Calculations on Y on Bi's site in BiSbTe3 (P2/m) (an ordered alloy, in the growth that favours it most, with chemical potentials relative to the elements of -4.07 eV for Y and -0.53 eV for Bi) with r2SCAN+rVV10 with HSE06 band edges (remark: an unsure finite-size correction; not checked against measurements) yield a formation energy in the 0 charge state with the Fermi level at the valence band maximum of 0.21 eV and a ΔH_f (E_F = E_VBM + E_g/2) of 0.21 eV.
Calculations on the K_{Cd} defect in hexagonal CdS (with chemical potentials relative to the elements of 0 eV for K and 0 eV for Cd) with r2SCAN+rVV10 with HSE06 band edges + a polaron self-interaction correction (remark: not converged with the cell's size; not checked against measurements) yield a formation energy in the 0 charge state with the Fermi level at the valence band maximum of 1.17 eV.
Calculations on Au on Ta's site in ferroelectric LiTaO3 (R3c) (in the growth that favours it most, with chemical potentials relative to the elements of 0 eV for Au and -8.51 eV for Ta) with r2SCAN with HSE06 band edges (remark: not checked against measurements) yield a formation energy in the +3 charge state with the Fermi level at the valence band maximum of 1.15 eV, a formation energy in the +2 charge state with the Fermi level at the valence band maximum of 1.91 eV, a formation energy in the +1 charge state with the Fermi level at the valence band maximum of 2.82 eV, a formation energy in the 0 charge state with the Fermi level at the valence band maximum of 3.79 eV, a formation energy in the -1 charge state with the Fermi level at the valence band maximum of 6.52 eV and a formation energy in the -2 charge state with the Fermi level at the valence band maximum of 9.39 eV.
With r2SCAN with HSE06 band edges, we obtain for Pd on Al's site in InAl3P4 (P-43m) (an ordered alloy, in the growth that favours it most, with chemical potentials relative to the elements of -0.79 eV for Pd and -1.14 eV for Al) (remark: not checked against measurements) a formation energy in the +2 charge state with the Fermi level at the valence band maximum of 1.71 eV, a formation energy in the +1 charge state with the Fermi level at the valence band maximum of 1.73 eV, a formation energy in the 0 charge state with the Fermi level at the valence band maximum of 2.38 eV, a formation energy in the -1 charge state with the Fermi level at the valence band maximum of 3.52 eV, a formation energy in the -2 charge state with the Fermi level at the valence band maximum of 5.45 eV and a ΔH_f (E_F = E_VBM + E_g/2) of 2.32 eV.
Calculations on the W_{i} defect in MgSe4Zn3 (#215) (an ordered alloy, in the growth that favours it most, with chemical potentials relative to the elements of 0 eV for W) with r2SCAN with HSE06 band edges (remark: a lower state may be missing; an unsure finite-size correction; not checked against measurements) yield a formation energy in the +4 charge state with the Fermi level at the valence band maximum of 2.03 eV and a formation energy in the +3 charge state with the Fermi level at the valence band maximum of 1.55 eV.
Calculations on the Pd_{Si} defect in CN4Si2 (#41) (with chemical potentials relative to the elements of 0 eV for Pd and -2.98 eV for Si) with r2SCAN with HSE06 band edges (remark: the host itself is unstable; the chemical potentials are unsure; not converged with the cell's size; an unsure finite-size correction; not checked against measurements) yield a formation energy in the -3 charge state with the Fermi level at the valence band maximum of 15.00 eV and a formation energy in the -4 charge state with the Fermi level at the valence band maximum of 20.77 eV.
With r2SCAN+rVV10 with HSE06 band edges, we obtain for the Pd_{i} defect in stibnite S3Sb2 (#62) (in the growth that favours it most, with chemical potentials relative to the elements of -0.71 eV for Pd) (remark: a lower state may be missing; not checked against measurements) a formation energy in the -2 charge state with the Fermi level at the valence band maximum of 3.53 eV and a ΔH_f (E_F = E_VBM + E_g/2) of 1.11 eV.
Calculations on the Si_{i} defect in AlInP2 (#115) (in the growth that favours it most, with chemical potentials relative to the elements of 0 eV for Si) with r2SCAN with HSE06 band edges (remark: a lower state may be missing; an unsure finite-size correction; not checked against measurements) yield a formation energy in the +3 charge state with the Fermi level at the valence band maximum of 1.22 eV.